First-principles data

Q: What does AMSET without the carriers' screening of phonons (r²SCAN's bands fitted to HSE06's, without spin-orbit coupling) give for LaAgOS (P4/nmm) (temperature: 900, bands: hse06, carriers: holes, doping: 19)?
A: The AMSET-calculated hole mobility μ_h at 900 K is 2 cm² V⁻¹ s⁻¹, the AMSET-calculated p-type mobility at 900 K along the axis with the second-highest mobility is 3 cm² V⁻¹ s⁻¹, the POP share of the total hole scattering rate at 900 K (pure crystal) is 99 %, the intrinsic hole–polar-phonon scattering rate at 900 K is 703.1 per ps, the μ_h (p = 10¹⁹ cm⁻³, 900 K, AMSET) is 2 cm² V⁻¹ s⁻¹ and the p-type conductivity at p = 10¹⁹ cm⁻³ and 900 K (AMSET) is 3 S/cm.

Q: What does AMSET without the carriers' screening of phonons (r²SCAN's bands fitted to HSE06's, with spin-orbit coupling) give for ZnAlPSe (R3m)?
A: The AMSET-calculated hole mobility μ_h at 900 K is 14 cm² V⁻¹ s⁻¹, the maximum p-type power factor at 900 K from AMSET is 29.4 μW/(cm K²), the AMSET-predicted Seebeck coefficient α at n_h = 10¹⁹ cm⁻³ and T = 900 K is 497 μV/K, the ZT_max (p-type, T = 900 K, κ_ph assumed) is 1.12, the AMSET-calculated p-type mobility at 900 K along the axis with the second-highest mobility is 15 cm² V⁻¹ s⁻¹ and the intrinsic hole–polar-phonon scattering rate at 900 K is 151.2 per ps.

Task: estimate the AMSET without the carriers' screening of phonons (r²SCAN's bands fitted to HSE06's, with spin-orbit coupling) result for Ca4PdO6 (R-3c).
Answer: AMSET-calculated hole mobility μ_h at 900 K 0.0 cm² V⁻¹ s⁻¹, maximum p-type power factor at 900 K from AMSET 1.5 μW/(cm K²), AMSET-predicted Seebeck coefficient α at n_h = 10¹⁹ cm⁻³ and T = 900 K 647 μV/K, ZT_max (p-type, T = 900 K, κ_ph assumed) 0.13, AMSET-calculated p-type mobility at 900 K along the axis with the second-highest mobility 0.0 cm² V⁻¹ s⁻¹ and intrinsic hole–polar-phonon scattering rate at 900 K 1104.2 per ps

Q: What does AMSET without the carriers' screening of phonons (r²SCAN's bands fitted to HSE06's, with spin-orbit coupling) give for MgAl2SiN4 (I-42m)?
A: The AMSET-calculated hole mobility μ_h at 900 K is 1 cm² V⁻¹ s⁻¹, the maximum p-type power factor at 900 K from AMSET is 6.7 μW/(cm K²), the AMSET-predicted Seebeck coefficient α at n_h = 10¹⁹ cm⁻³ and T = 900 K is 647 μV/K, the ZT_max (p-type, T = 900 K, κ_ph assumed) is 0.54, the AMSET-calculated p-type mobility at 900 K along the axis with the second-highest mobility is 1 cm² V⁻¹ s⁻¹ and the intrinsic hole–polar-phonon scattering rate at 900 K is 402.9 per ps.

Q: What does AMSET without the carriers' screening of phonons (r²SCAN's bands fitted to HSE06's, with spin-orbit coupling) give for ZrGe2O6 (P-31m)?
A: The AMSET-calculated hole mobility μ_h at 900 K is 1 cm² V⁻¹ s⁻¹, the maximum p-type power factor at 900 K from AMSET is 4.2 μW/(cm K²), the AMSET-predicted Seebeck coefficient α at n_h = 10¹⁹ cm⁻³ and T = 900 K is 624 μV/K, the ZT_max (p-type, T = 900 K, κ_ph assumed) is 0.35, the AMSET-calculated p-type mobility at 900 K along the axis with the second-highest mobility is 0.0 cm² V⁻¹ s⁻¹ and the intrinsic hole–polar-phonon scattering rate at 900 K is 850.4 per ps.

Task: estimate the AMSET without the carriers' screening of phonons (r²SCAN's bands fitted to HSE06's, with spin-orbit coupling) result for ordered In0.75Al0.25P (P-43m).
Answer: AMSET-calculated hole mobility μ_h at 900 K 22 cm² V⁻¹ s⁻¹, maximum p-type power factor at 900 K from AMSET 51.6 μW/(cm K²), AMSET-predicted Seebeck coefficient α at n_h = 10¹⁹ cm⁻³ and T = 900 K 523 μV/K, ZT_max (p-type, T = 900 K, κ_ph assumed) 1.83, AMSET-calculated p-type mobility at 900 K along the axis with the second-highest mobility 22 cm² V⁻¹ s⁻¹ and intrinsic hole–polar-phonon scattering rate at 900 K 108.2 per ps

Q: What does AMSET without the carriers' screening of phonons (r²SCAN's bands fitted to HSE06's, without spin-orbit coupling) give for ordered Mg0.75Zn0.25Te (P-43m) (temperature: 900, bands: hse06, carriers: holes, doping: 19)?
A: The AMSET-calculated hole mobility μ_h at 900 K is 6 cm² V⁻¹ s⁻¹, the AMSET-calculated p-type mobility at 900 K along the axis with the second-highest mobility is 6 cm² V⁻¹ s⁻¹, the POP share of the total hole scattering rate at 900 K (pure crystal) is 87 %, the intrinsic hole–polar-phonon scattering rate at 900 K is 303.1 per ps, the μ_h (p = 10¹⁹ cm⁻³, 900 K, AMSET) is 5 cm² V⁻¹ s⁻¹ and the p-type conductivity at p = 10¹⁹ cm⁻³ and 900 K (AMSET) is 8 S/cm.

Task: estimate the AMSET without the carriers' screening of phonons (r²SCAN's bands fitted to HSE06's, with spin-orbit coupling) result for MgBeSi2Sb4 (I-4).
Answer: AMSET-calculated hole mobility μ_h at 900 K 170 cm² V⁻¹ s⁻¹, maximum p-type power factor at 900 K from AMSET 53.7 μW/(cm K²), AMSET-predicted Seebeck coefficient α at n_h = 10¹⁹ cm⁻³ and T = 900 K 393 μV/K, ZT_max (p-type, T = 900 K, κ_ph assumed) 2.12, AMSET-calculated p-type mobility at 900 K along the axis with the second-highest mobility 166 cm² V⁻¹ s⁻¹ and intrinsic hole–polar-phonon scattering rate at 900 K 16.6 per ps

Task: estimate the AMSET without the carriers' screening of phonons (r²SCAN's bands fitted to HSE06's, with spin-orbit coupling) result for Na3TeF (Pm-3m).
Answer: AMSET-calculated hole mobility μ_h at 900 K 1 cm² V⁻¹ s⁻¹, maximum p-type power factor at 900 K from AMSET 12.0 μW/(cm K²), AMSET-predicted Seebeck coefficient α at n_h = 10¹⁹ cm⁻³ and T = 900 K 646 μV/K, ZT_max (p-type, T = 900 K, κ_ph assumed) 0.87, AMSET-calculated p-type mobility at 900 K along the axis with the second-highest mobility 1 cm² V⁻¹ s⁻¹ and intrinsic hole–polar-phonon scattering rate at 900 K 1139.8 per ps

Q: What does AMSET without the carriers' screening of phonons (r²SCAN's bands fitted to HSE06's, with spin-orbit coupling) give for FeSi4P4 (P1)?
A: The AMSET-calculated hole mobility μ_h at 900 K is 22 cm² V⁻¹ s⁻¹, the maximum p-type power factor at 900 K from AMSET is 30.3 μW/(cm K²), the AMSET-predicted Seebeck coefficient α at n_h = 10¹⁹ cm⁻³ and T = 900 K is 500 μV/K, the ZT_max (p-type, T = 900 K, κ_ph assumed) is 1.38, the AMSET-calculated p-type mobility at 900 K along the axis with the second-highest mobility is 13 cm² V⁻¹ s⁻¹ and the intrinsic hole–polar-phonon scattering rate at 900 K is 59.4 per ps.

Task: estimate the AMSET without the carriers' screening of phonons (r²SCAN's bands fitted to HSE06's, with spin-orbit coupling) result for ordered SrSe0.5S0.5 (R-3m).
Answer: AMSET-calculated hole mobility μ_h at 900 K 2 cm² V⁻¹ s⁻¹, maximum p-type power factor at 900 K from AMSET 3.7 μW/(cm K²), AMSET-predicted Seebeck coefficient α at n_h = 10¹⁹ cm⁻³ and T = 900 K 463 μV/K, ZT_max (p-type, T = 900 K, κ_ph assumed) 0.27, AMSET-calculated p-type mobility at 900 K along the axis with the second-highest mobility 3 cm² V⁻¹ s⁻¹ and intrinsic hole–polar-phonon scattering rate at 900 K 659.5 per ps

Task: estimate the AMSET without the carriers' screening of phonons (r²SCAN's bands fitted to HSE06's, with spin-orbit coupling) result for Al2TeSe2 (I41md).
Answer: AMSET-calculated hole mobility μ_h at 900 K 1 cm² V⁻¹ s⁻¹, maximum p-type power factor at 900 K from AMSET 2.6 μW/(cm K²), AMSET-predicted Seebeck coefficient α at n_h = 10¹⁹ cm⁻³ and T = 900 K 564 μV/K, ZT_max (p-type, T = 900 K, κ_ph assumed) 0.22, AMSET-calculated p-type mobility at 900 K along the axis with the second-highest mobility 1 cm² V⁻¹ s⁻¹ and intrinsic hole–polar-phonon scattering rate at 900 K 419.4 per ps

Task: estimate the AMSET without the carriers' screening of phonons (r²SCAN's bands fitted to HSE06's, with spin-orbit coupling) result for LiSrSb (Pnma).
Answer: AMSET-calculated hole mobility μ_h at 900 K 18 cm² V⁻¹ s⁻¹, maximum p-type power factor at 900 K from AMSET 6.6 μW/(cm K²), AMSET-predicted Seebeck coefficient α at n_h = 10¹⁹ cm⁻³ and T = 900 K 333 μV/K, ZT_max (p-type, T = 900 K, κ_ph assumed) 0.42, AMSET-calculated p-type mobility at 900 K along the axis with the second-highest mobility 16 cm² V⁻¹ s⁻¹ and intrinsic hole–polar-phonon scattering rate at 900 K 249.9 per ps

Q: What does AMSET without the carriers' screening of phonons (r²SCAN's bands fitted to HSE06's, with spin-orbit coupling) give for ordered Cd0.5Zn0.5GeP2 (I-4)?
A: The AMSET-calculated hole mobility μ_h at 900 K is 47 cm² V⁻¹ s⁻¹, the maximum p-type power factor at 900 K from AMSET is 57.2 μW/(cm K²), the AMSET-predicted Seebeck coefficient α at n_h = 10¹⁹ cm⁻³ and T = 900 K is 486 μV/K, the ZT_max (p-type, T = 900 K, κ_ph assumed) is 2.05, the AMSET-calculated p-type mobility at 900 K along the axis with the second-highest mobility is 45 cm² V⁻¹ s⁻¹ and the intrinsic hole–polar-phonon scattering rate at 900 K is 57.6 per ps.

Q: What does AMSET without the carriers' screening of phonons (r²SCAN's bands fitted to HSE06's, with spin-orbit coupling) give for Zn3TeSe2 (Cc)?
A: The AMSET-calculated hole mobility μ_h at 900 K is 10 cm² V⁻¹ s⁻¹, the maximum p-type power factor at 900 K from AMSET is 11.7 μW/(cm K²), the AMSET-predicted Seebeck coefficient α at n_h = 10¹⁹ cm⁻³ and T = 900 K is 454 μV/K, the ZT_max (p-type, T = 900 K, κ_ph assumed) is 0.70, the AMSET-calculated p-type mobility at 900 K along the axis with the second-highest mobility is 9 cm² V⁻¹ s⁻¹ and the intrinsic hole–polar-phonon scattering rate at 900 K is 209.2 per ps.

Task: estimate the AMSET without the carriers' screening of phonons (r²SCAN's bands fitted to HSE06's, with spin-orbit coupling) result for MgZnS2 (P-4m2).
Answer: AMSET-calculated hole mobility μ_h at 900 K 3 cm² V⁻¹ s⁻¹, maximum p-type power factor at 900 K from AMSET 15.1 μW/(cm K²), AMSET-predicted Seebeck coefficient α at n_h = 10¹⁹ cm⁻³ and T = 900 K 584 μV/K, ZT_max (p-type, T = 900 K, κ_ph assumed) 0.85, AMSET-calculated p-type mobility at 900 K along the axis with the second-highest mobility 3 cm² V⁻¹ s⁻¹ and intrinsic hole–polar-phonon scattering rate at 900 K 448.6 per ps

Q: What does AMSET without the carriers' screening of phonons (r²SCAN's bands fitted to HSE06's, with spin-orbit coupling) give for ordered Cd0.5Zn0.5Te (I-42d)?
A: The AMSET-calculated hole mobility μ_h at 900 K is 20 cm² V⁻¹ s⁻¹, the maximum p-type power factor at 900 K from AMSET is 16.2 μW/(cm K²), the AMSET-predicted Seebeck coefficient α at n_h = 10¹⁹ cm⁻³ and T = 900 K is 421 μV/K, the ZT_max (p-type, T = 900 K, κ_ph assumed) is 0.86, the AMSET-calculated p-type mobility at 900 K along the axis with the second-highest mobility is 19 cm² V⁻¹ s⁻¹ and the intrinsic hole–polar-phonon scattering rate at 900 K is 144.7 per ps.